rev-vdW-DF2 predicts that the band of the C-C stretch of CH3 bonded to C (mixed with the rock of CH3 bonded to C; the higher in wavenumber of 2 such; 2 modes per cell) at the reacting site after the step O-H* + O-Hf(NEtMe)3* → (O)2Hf(NEtMe)2* + HNEtMe (earlier: Hf(NEtMe)4 binds at O-H and loses NEtMe as HNEtMe) on amorphous SiO2 with a surface OH density of 4.1 nm⁻² (A_cell = 1.5 nm²) (remark: one small patch, and a learned potential made the glass; the product may have lower forms) has a mean length of the stretching bonds of 1.530 Å. rev-vdW-DF2 gives the band of the N-H stretch of NH bonded to two Si (one mode per cell) at the reacting site after the step N-H* + Hf(OMe)4 → N-Hf(OMe)3* + MeOH on β-Si3N4(0001) with 6.0 NH2 and 6.0 NH per nm² (1.5 nm² cell) (remark: the product may have lower forms) a mean length of the stretching bonds of 1.024 Å. rev-vdW-DF2 predicts that the band of the Ge-H stretch of GeH bonded to three Si (one mode per cell) at the reacting site after the step H2O(g) → OH* + H* (at neighbouring atoms of two dimers in one row (bare Ge and bare Ge)) on bare Si(001)-2×1 (A_cell = 2.4 nm²) (remark: the product may have lower forms) has a mean length of the stretching bonds of 1.547 Å. r2SCAN+rVV10 predicts that the band of the C-H stretch of CH3 bonded to Mo and Si (the highest in wavenumber of 3 such; 2 modes per cell) at the reacting site after the step SiHMe3 → SiMe3* + H* on clean Mo(110) surface (A_cell = 1.1 nm²) (remark: the product may have lower forms) has a mean length of the stretching bonds of 1.094 Å and a Cartesian force constant between the bond's two atoms (along the bond) of 30.2 eV/Å².